a free-standing (112) film of 8 cation layers cut from tetragonal (P42/nmc) HfO2, indexed on a 3.6 × 3.6 × 5.2 Å cell, with 1 H2O taken up on each face per 36 Å² cell by r2SCAN+rVV10 (remark: not checked against measurements; it may have no barrier to the lower form; sensitive to the arrangement of H; only metastable) => effective coordination number in cation layer 7 (counted from the face with the higher vacuum level) 6.1, effective coordination number in cation layer 8 (counted from the face with the higher vacuum level) 5.7
clean tungsten (110) surface, reaction HfCl4 → HfCl3* + Cl*, 1.13 nm² supercell, gas pressure 10 Pa by transition-state theory on rev-vdW-DF2//r2SCAN+rVV10 (remark: this method missed its lab check on sticking probabilities; other bonds change too; the product can fall back, so it assumes a further step that takes 1 s) => log10 of the net rate per site in s⁻¹, ignoring competing reactions (150 °C) -1.3, log10 of the net rate per site in s⁻¹, ignoring competing reactions (250 °C) -1.1, log10 of the net rate per site in s⁻¹, ignoring competing reactions (350 °C) -1.0, log10 of the net rate per site in s⁻¹, ignoring competing reactions (450 °C) -0.9
amorphous 2:1:1 indium-gallium-zinc oxide, O atom (neighbours Ga at 1.92 Å (which has 4 O), In at 2.11 Å (5 O), In at 2.25 Å (6 O), In at 2.45 Å (5 O)), no defects, quench #3, broadening = 1 eV, energy calibrated to expt. ZnO peak by r2SCAN with a full core hole (remark: such values missed their lab check; a learned potential made the glass) => onset of the O K-edge absorption (where the cross-section reaches 0.25 Mb) 532.07 eV, centroid of the O K-edge absorption (over 528 to 548 eV) 538.26 eV, peak energy of the O K-edge absorption (1st of 4 peaks) 534.2 eV, peak energy of the O K-edge absorption (2nd of 4 peaks) 537.1 eV, peak energy of the O K-edge absorption (3rd of 4 peaks) 539.3 eV, peak energy of the O K-edge absorption (4th of 4 peaks) 541.6 eV
the gas-phase dissociative electron attachment e⁻ + ZrCl(OH) → Zr(OH)⁻ + Cl by CCSD(T)//ωB97X-D3(BJ) (remark: not checked against measurements; a ground state's spin is unsure) => thermochemical threshold energy at 0 K 4.60 eV
In-substituted wurtzite Ga$_{0.75}$Sc$_{0.25}$N (4.17% cation-site substitution), stress-free, single Ga$_{34}$Sc$_{12}$In$_2$N$_{48}$ special quasirandom structure, collective polarization reversal through the hexagonal-BN-like intermediate by HSE06 on r2SCAN+rVV10 geometries (remark: not checked against measurements) => switching barrier 275.0 meV per formula unit
tetragonal P42/nmc Hf$_{0.5}$Zr$_{0.5}$O$_2$ with La and P substituting 6.25% and 6.25% of the cations, respectively, relaxed lattice parameters and positions (zero stress), one Hf$_{14}$Zr$_{14}$La$_2$P$_2$O$_{64}$ SQS, no configurational averaging by r2SCAN+rVV10 (remark: not checked against measurements; the tetragonal cell is distorted, and is tetragonal only on average) => shortest edge of the pseudocubic cell 5.102 Å, middle edge of the pseudocubic cell 5.126 Å, longest edge of the pseudocubic cell 5.212 Å
gaseous Si(NMe2)3(OtBu) by PBE0-D3(BJ) => Si-N distance (centre to ligand) 1.719 Å, Si-O distance (centre to ligand) 1.639 Å, intrinsic atomic orbital charge on the central Si 1.55 e, Bader charge on the central Si 3.18 e
Al(CH$_3$CH(CH$_2$)CH$_3$)3F(ads) on aluminum-terminated γ-TiAl(110) by rev-vdW-DF2 => net Bader charge on the adsorbate -1.05 e, work function change on adsorption (one adsorbate per 1.83 nm²) 0.22 eV, highest harmonic wavenumber of the adsorbate 3001 cm-1
CH$_3$NH$_2$(a) → CH$_3$(a) + NH$_2$(a) on the molybdenum (111) surface by optB88-vdW//rev-vdW-DF2 (remark: not checked against measurements) => reaction energy (each species adsorbed separately) -0.97 eV
gas-phase reaction CrCp2 + H2O → CrCp(OH) + CpH by ωB97M(2)//PBE0-D3(BJ) (remark: not checked against measurements; far from the other functionals; a ground state's spin is unsure) => reaction enthalpy at 298 K 150.3 kJ/mol
aqueous conversion of [Cu(H3SiO4)(H2O)5]⁺ (octahedral, doublet, ligand bound by 1 O, protonated at O ×3) to [Cu(H3SiO4)(H2O)3]⁺ (square planar, doublet, ligand bound by 1 O, protonated at O ×3), balanced by liquid water; ligand, in any protonation state: silicate by r2SCAN-D4/SMD//B3LYP-D4 with no outer waters (remark: not checked against measurements) => standard Gibbs energy change at 25 °C 6.9 kJ/mol
bare Co(0001) substrate, ordered monolayer of the sulfonic acid C12H26O3S (R-SO3H → RSO3* + ½ H2, R = dodecyl), grafting density 3.81 molecules/nm², 1 per simulation cell by r2SCAN+rVV10 on rev-vdW-DF2 geometries (remark: not checked against measurements) => reaction energy per molecule (from the uncoated surface and the gas, negative if favourable) -2.32 eV, work function of the uncoated surface 5.12 eV